CuY3O6 (P-1, no. 2) by hybrid DFT (HSE06) => theoretical smallest direct gap 2.465 eV
Ag2PdO2 (Immm), +1% biaxial strain in the (010) plane by DFT (PBEsol) (remark: without LO-TO splitting) => top zone-centre optical mode 468 cm-1
Ag3Co5 (Pmm2, no. 25) by DFT (PBEsol) => atomic volume 13 Å^3/atom
cesium vanadium trichloride (CsVCl3) (P63/mmc, no. 194) by DFT (r2SCAN) (remark: doubtful: the run may have ended in a false, metastable or unconverged electronic or spin state) => magnetic moment 0.5 μ_B/atom
carbon disulfide (CS2) (R-3c, no. 167), pressure: 1 GPa by rVV10 => hole conductivity effective mass (directional harmonic mean) 1.666 m₀, median of the optical transition energies 3.926 eV
Nb2Rb3S11 (C2/c, no. 15) by DFT (PBEsol) => avg. 1NN shell distance (Rb site) 3.569 Å
C4O2S4 (P21/c), at 1.5 GPa by DFT (LDA) => theoretical band gap 2.3 eV
Mg2Sr3As4 (C2/m, no. 12) by DFT (r2SCAN) => atomic volume 27 Å^3/atom
rock-salt scandium monoselenide, (111)-plane biaxial strain: -1.5% by hybrid DFT (HSE06) => average DOS within approximately ±0.2 eV of the Fermi level 0.456 states/eV per atom, mean Fermi velocity ⟨vF⟩ 8.694 10⁵ m/s, strain energy per atom 3.256 meV atom⁻¹, average in-plane stress (σxx + σyy)/2 (tensile > 0) -1.795 GPa
Nb5TaP6 (R3, no. 146) by PET-OMat-S (machine-learned potential) => atomic volume 20 Å^3/atom
Sn2VS6 (C2/m, no. 12) by MS-PBEl => average DOS within approximately ±0.2 eV of the Fermi level 0.134 states/eV per atom, spin polarization near the Fermi level 79.85 %, highest spin moment of any atom 1.162 μB
silicon (Si) (P42/mnm, no. 136) by hybrid DFT (HSE06) => mass density 2.038 g/cm3, average nearest-neighbor distance 2.357 Å, cell parameter a 5.354 Å, c 9.577 Å, shortest distance between silicon and a neighbouring atom 2.357 Å; vs measured: Si (diamond type, Fd-3m): density = 2.33 g/cm³
NiRhCo4 (P-6m2, no. 187) by DFT (LDA) => atomic volume 11 Å^3/atom
Sn3PdSr (I4mm, no. 107) by hybrid DFT (HSE06) => average DOS within approximately ±0.2 eV of the Fermi level 0.268 states/eV per atom, Hill-averaged shear modulus GH 23.00 GPa, E_Hill 61.52 GPa, elastic tensor component C11 89.61 GPa, elastic tensor component C12 44.30 GPa, elastic tensor component C13 53.48 GPa
ordered BaSi0.5Ge0.5Te3 (P-1, no. 2), P-1 atomic arrangement with 100% mixed pairs by DFT (r2SCAN) => me* 0.64 m₀
CrZr4N5 (R-3m, no. 166) by PET-OMat-S (machine-learned potential) => elastic tensor component C44 156.5 GPa, VRH Poisson's ratio 0.258, aggregate compressional wave velocity VP 7.615 km/s, polycrystalline shear wave velocity 4.348 km/s, θD^el 639.0 K
InAl3STe5 (Cm), on the lattice of InSb3STe5 by r²SCAN+rVV10 => theoretical smallest direct gap 1.258 eV
Y4GeBiSe2 (Imma, no. 74), (001)-plane biaxial strain: -1% by DFT (PBEsol) => average DOS within approximately ±0.4 eV of the Fermi level 0.287 states/eV per atom, strain energy per atom 3.180 meV atom⁻¹, average in-plane stress (σxx + σyy)/2 (tensile > 0) -1.990 GPa
Ni2Sc2O7 (Fd-3m, no. 227) by DFT (r2SCAN) => atomic volume 10 Å^3/atom
NbScLu2O7 (Cmcm, no. 63) by DFT (r2SCAN) => theoretical band gap 3.1 eV
HgAg2GeSOTe2 (P1, no. 1), (001)-plane biaxial strain: +0.5% by DFT (r2SCAN) (remark: doubtful: it relaxed to a cell whose proportions differ from the given one's by over 8%) => atomic volume 24 Å^3/atom
Mg6NAsBi2 (Fm-3m) by ωB97X => theoretical band gap 4.1 eV
NbWCr2 (Fm-3m) by MACE-MPA-0 (machine-learned potential) => Hill-averaged shear modulus GH 71.82 GPa, E_Hill 199.5 GPa, elastic tensor component C11 507.6 GPa, elastic tensor component C12 194.3 GPa, elastic tensor component C44 40.00 GPa, VRH Poisson's ratio 0.389
ZrCu3LiTe4 (P-43m, no. 215) by r²SCAN-L => me* 1.04 m₀
ordered K3OCl0.5Br0.5 (Cmmm, no. 65) by DFT (PBEsol) => ΔHf -1.4 eV/atom
FeIr2Zn (P4/mmm) by PBEsol+DMFT => highest long-lived on-site d-electron moment in the paramagnetic (PM) phase 1.355 μB, largest equal-time local magnetic moment of any d shell 2.173 μB, quasiparticle mass enhancement 1/Z 2.482
AlNiGe (F-43m, no. 216) by DFT (r2SCAN) => elastic tensor component C44 71.33 GPa, VRH Poisson's ratio 0.303, aggregate compressional wave velocity VP 6.003 km/s, polycrystalline shear wave velocity 3.189 km/s, θD^el 434.8 K
Sb2Te2Se (Immm, no. 71) by mBJ => R at 589 nm 62.52 %, optical extinction coefficient at a wavelength of 589 nm 4.213, n(193 nm) 1.293, optical extinction coefficient at a wavelength of 193 nm 1.141
Ca2IrBiO6 (R-3) by DFT (PBEsol) => atomic volume 13 Å^3/atom
MoAu5 (Cmmm), on the lattice of MoRh5 by PBEsol+DMFT => highest long-lived on-site d-electron moment in the paramagnetic (PM) phase 0.936 μB, largest equal-time local magnetic moment of any d shell 2.013 μB, quasiparticle mass enhancement 1/Z 1.506
BaTeF6 (C2/m, no. 12) by hybrid DFT (HSE06) => theoretical smallest direct gap 5.643 eV
Pb5Ge2Sn3 (Imm2), +2% biaxial strain in the (010) plane by DFT (r2SCAN) => average DOS within approximately ±0.2 eV of the Fermi level 0.214 states/eV per atom, strain energy per atom 5.454 meV atom⁻¹, average in-plane stress (σxx + σyy)/2 (tensile > 0) 1.186 GPa